Computed values

crystal  space group  system  functional  remark  result
Au adatom on free-standing 1H-MoS2 monolayer with a MoS_3 vacancy cut from the upper face, one Mo removed with three of its S neighbours  -  -  RPBE on r2SCAN+rVV10 geometries  the same calculation in r2SCAN+rVV10 missed its lab check  binding energy (at its deepest site, against the free atom, positive if bound) 2.25 eV; energy relative to the free atom (at the transition state for passing through) -1.52 eV; energy relative to an adatom on the pristine sheet (at its deepest site) -1.92 eV; energy relative to an adatom on the pristine sheet (at the transition state for passing through) -1.19 eV
HF on the fully Si–F terminated Si(111) surface  -  not dissociated, surface concentration 0.87E14 cm-2  RPA@PBEsol//r2SCAN+rVV10  not checked against measurements; an idealized termination  adsorption energy (negative if bound) -0.01 eV
W(110) (clean surface)  -  (cyclopentadienyl)tris(dimethylamido)hafnium adsorbed on a full inhibitor layer of trimethoxy(propyl)silane (bound by Si(nPr)(OMe)3 → SiC5H13O2* + CH2O* + ½ H2; 2.0 per nm²), surface cell area 1.48 nm²  rev-vdW-DF2//r2SCAN+rVV10  not checked against measurements  molecular adsorption energy (negative if bound) -0.82 eV
pristine NiAl(110)  -  surface Al atom (bonded to 6 Ni and 4 Al, and to Zn of the adsorbate; level with the adsorbate-free surface's top heavy atom) beside reacted ZnMe2 (split into CH3Zn (on Al and Ni) and CH3 (on Al and Ni)), adsorbed at an areal density of 1.08/nm²  r2SCAN+rVV10  other products may be lower  shortest bond length Al-Ni 2.45 Å; longest bond length Al-Ni 2.53 Å; shortest bond length Al-Al 2.84 Å; longest bond length Al-Al 2.93 Å; bond length Al-Zn (to the adsorbate) 2.74 Å
O2* dissociation to 2 O* on Cp/Rh(111) at 1.9 Cp/nm²  -  supercell area of 1.57 nm²  RPBE//rev-vdW-DF2  not checked against measurements  reaction energy (each species adsorbed separately) -2.37 eV
low quartz (SiO2)  -  pair made of interstitial O and C replacing Si (O_i–C_Si), energetically preferred configuration in each charge state  DFT-HSE06  not checked against measurements  change in formation energy at a hydrostatic volume change of -1.5% (charge 0) -28 meV; change in formation energy at a hydrostatic volume change of +1.5% (charge 0) 32 meV; change in formation energy at -2% biaxial strain in the (001) plane (charge 0) -99 meV; change in formation energy at +2% biaxial strain in the (001) plane (charge 0) 122 meV; change in formation energy at -1% strain under uniaxial stress along [100] in the most favourable orientation (charge 0) -59 meV; change in formation energy at +1% strain under uniaxial stress along [100] in the most favourable orientation (charge 0) -10 meV
C2H4 on hydroxylated monoclinic ZrO2(-111) with 4.5 bridging OH per nm²  -  not dissociated, surface concentration 0.75E14 cm-2  r2SCAN+rVV10  -  deformation energy of the surface 0.05 eV; deformation energy of the adsorbate 0.00 eV; interaction energy of the deformed adsorbate and surface -0.61 eV; nonlocal dispersion term of the adsorption energy -0.23 eV; zero-point energy change on adsorption 0.05 eV; highest harmonic wavenumber of the adsorbate 3214 cm-1
Cu_2/O-TiN(111) (full O layer on the next N sites)  -  unreacted on the surface  r2SCAN+rVV10  this method missed its lab check; an idealized termination  energy of the heaped or upright form less the flat-lying form 0.38 eV
Ti2AlC  No. 194  hydrogen trapped by the carbon vacancy, H coordinated by 6 Ti, vacancy formation energy included, H referenced to H2 gas and removed C to elemental C  r2SCAN+rVV10 on rescaled r2SCAN geometries  not checked against measurements  solution energy (without zero-point energy) 2.62 eV; solution energy (with zero-point energy from r2SCAN) 2.63 eV
Cu(100) (clean surface)  -  reaction MoOCl4 → MoOCl3* + Cl*, 1.01 nm² slab cell, gas phase at 10 Pa  transition-state theory on r2SCAN+rVV10  this method missed its lab check on sticking probabilities; a structure isn't fully relaxed; an upper limit; no saddle was found  log10 of the net rate per site in s⁻¹, ignoring competing reactions (150 °C) 4.2; log10 of the net rate per site in s⁻¹, ignoring competing reactions (250 °C) 4.2; log10 of the net rate per site in s⁻¹, ignoring competing reactions (350 °C) 4.1; log10 of the net rate per site in s⁻¹, ignoring competing reactions (450 °C) 4.1
Ru(0001) (clean surface)  -  (cyclopentadienyl)tris(dimethylamido)hafnium adsorbed on a full inhibitor layer of acetic acid (bound by AcOH → C2H3O2* + ½ H2; 7.6 per nm²), surface cell area 1.57 nm²  r2SCAN+rVV10  -  shortest distance from the molecule's H to an inhibitor's H 2.24 Å; height of the precursor's Hf above the undisturbed layer's top heavy atom 4.4 Å; net Bader charge of the adsorbed molecule 0.01 e
gaseous ReF6  -  name: rhenium hexafluoride  binary-encounter-Bethe (BEB) theory on Hartree-Fock orbitals with an ωB97M-V threshold  not checked against measurements; Hartree-Fock's electronic state may differ from DFT's  total electron-impact ionization cross section at 12 eV 0.0105 Å²; total electron-impact ionization cross section at 15 eV 0.0856 Å²; total electron-impact ionization cross section at 20 eV 0.353 Å²; total electron-impact ionization cross section at 30 eV 2.78 Å²; total electron-impact ionization cross section at 50 eV 5.98 Å²; total electron-impact ionization cross section at 70 eV 7.53 Å²
gaseous NiI(NH2)  -  name: amidoiodonickel  ωB97M-V//ωB97X-D3(BJ)  not checked against measurements; probably a little low, as the bonds to iodine come out too short  vertical electron affinity 2.16 eV; anion vertical detachment energy 2.24 eV
gaseous SiH2Me2  -  name: dimethylsilane  ωB97X-D3(BJ)  -  Si-H distance (center to ligand) 1.489 Å; Si-C distance (center to ligand) 1.873 Å; C-Si-C angle 111 degrees; C-Si-H angle 110 degrees; H-Si-H angle 107 degrees
InP  No. 216  periodically ordered alloy containing 1 S_P per 8 P lattice sites, charge-neutral In8P7S cell with F-43m symmetry, sheared on the (111) plane in the [11-2] direction, remaining stresses relaxed to zero  DFT-r2SCAN  -  true shear stress (at 1.4% shear strain) 0.27 GPa; true shear stress (at 3.5% shear strain) 0.64 GPa; true shear stress (at 7% shear strain) 1.13 GPa; true shear stress (at 10.5% shear strain) 1.51 GPa; true shear stress (at 14% shear strain) 1.79 GPa; true shear stress (at 17.5% shear strain) 2.02 GPa
borophosphosilicate glass with three B and two P to 14 Si (modelled as Si28B6P4O75)  -  reaction P=O + H2O → P(OH)-OH of one molecule with one P=O bond, at one 1.46 Å bond picked for a low transition state, with the attacked P bonded to 4 O, and the double bond's O to 1 P  PBE0-D3(BJ) on r2SCAN+rVV10 geometries  the same calculation in r2SCAN+rVV10 missed its lab check on reaction energies; the glass is a bond-switching model; other bonds change too  reaction energy (from the free gas and the empty glass, negative if favourable) -0.04 eV
AlSb  No. 216  substitutional Zn on the Al site at the (111) intrinsic stacking fault, net charge -1, measured from its energy in the bulk on whichever side of the polar fault is lower in energy  HSE06 on r2SCAN geometries (VASP)  not checked against measurements; uncertain by about 0.005 eV from the potential step across the fault  site energy (0.5 Å from the fault's middle towards the cation face, in hexagonal stacking) 0.010 eV; site energy (3.1 Å from the fault's middle towards the anion face, in hexagonal stacking) 0.003 eV
amorphous SiCN:H with a hydrogen content of 39 at.% (simulation cell Si36N22C28H54)  -  reaction Si-H + H2 → Si-H + H2 of one molecule with one Si-H bond, at one 1.49 Å Si–H bond selected for a low transition-state energy, attacked Si coordinated by 1 H, 2 N and 1 C, leaving H by 1 Si  r2SCAN on r2SCAN+rVV10 geometries  the same calculation in r2SCAN+rVV10 missed its lab check on reaction energies; the glass is a bond-switching model; an exchange, so it measures only a rearrangement of the glass  reaction energy (from the free gas and the empty glass, with the by-product removed to the gas, negative if favourable) 0.00 eV
N-for-O substitution in amorphous In-Ga oxide with 3 In to every 1 Ga  -  O site with Ga–O = 2.01 Å and In–O = 2.07, 2.08, 2.28 Å before defect formation, EF = E_CBM, chemical potentials from ½N2 and ½O2  DFT-HSE06  a learned potential made the glass; not checked against measurements, and a related check on crystals missed; one site in one model  formation energy (charge +1) 5.17 eV; formation energy (charge -1) 3.96 eV
amorphous InGaZnO4  -  O atom (bonded to 2 In and 2 Ga; 3.26 Å from the defect) at interstitial H (charge -1; as a hydroxyl; nearest metals Ga at 2.3 Å, In at 2.8 Å, In at 2.9 Å, In at 3.2 Å and In at 3.3 Å)  DFT-r2SCAN  such values missed their lab check; a learned potential made the glass; it may ionize in a larger cell; metals trap two of the electrons, and in HSE06 such forms are almost never as stable as charge +1  quadrupole coupling C_Q of ¹⁷O 2.41 MHz; field-gradient asymmetry η 0.85
wurtzite ZnO  No. 186  pair made of the Zn vacancy and Al replacing Zn (V_Zn–Al_Zn), net charge -1 e  DFT-r2SCAN  such values missed their lab check, which had only other elements  initial-state Zn 2p binding-energy shift from the perfect crystal (mean over 2 atoms 2.7 Å from the defect's centre) -0.42 eV; initial-state Zn 2p binding-energy shift from the perfect crystal (one atom 2.8 Å from the defect's centre) -0.43 eV; initial-state Zn 2p binding-energy shift from the perfect crystal (one atom 3.5 Å from the defect's centre) -0.64 eV; initial-state Zn 2p binding-energy shift from the perfect crystal (one atom 3.6 Å from the defect's centre) -0.65 eV; initial-state Zn 2p binding-energy shift from the perfect crystal (mean over 2 atoms 4.2 Å from the defect's centre, the lower in value of 2 sorts there) -0.66 eV; initial-state Zn 2p binding-energy shift from the perfect crystal (one atom 4.2 Å from the defect's centre, the higher in value of 2 sorts there) -0.05 eV
zinc-blende GeSi  F-43m  Fe on Ge's site, ordered model, charge -1, 1 unpaired electron, no free-carrier scattering, 1e20 defects/cm³  HSE06 (partly with r2SCAN force constants) + T-matrix and Boltzmann transport  the same calculation in r2SCAN missed its lab check on dopants that give free carriers; leaves out scattering by the defect's spin or reorientation; rough, as its electronic state depends on the k-points; the real, disordered material conducts heat much less well  lattice thermal conductivity at 300 K (free paths limited by boundaries to 20 nm) 7.97 W/(m K); lattice thermal conductivity at 300 K (free paths limited by boundaries to 100 nm) 15.6 W/(m K); lattice thermal conductivity at 300 K (free paths limited by boundaries to 1000 nm) 22.5 W/(m K)
In-Zn-O in the amorphous phase (In:Zn at. ratio 1:5)  -  Zn atom (bonded to 5 O; 3.89 Å from the defect) at an O vacancy holding one H (charge +1; as H on metal; the missing O was bonded to 1 In and 3 Zn; nearest metals Zn at 1.9 Å, Zn at 2.0 Å, In at 2.4 Å, Zn at 2.8 Å and Zn at 3.1 Å)  DFT-r2SCAN  not checked against measurements; a learned potential made the glass; without the cell's charged background, about 0.2 eV higher per unit of positive charge; with the core hole its sign may differ  initial-state Zn 1s binding-energy shift (relative to its element's mean in the defect-free film) -0.41 eV; initial-state Zn 1s binding-energy shift (relative to the same atom without the defect) 0.00 eV
free-standing α-PbO2-type (Pbcn) TiO2(001) slab with 4 cation layers  -  Miller indices referred to a 4.5 × 5.5 × 4.9 Å cell, clean surface  PBEsol on r2SCAN+rVV10 geometries  not checked against measurements  surface energy (mean of both faces) 1.17 J/m²; magnitude of the difference between its faces' vacuum levels 0.00 eV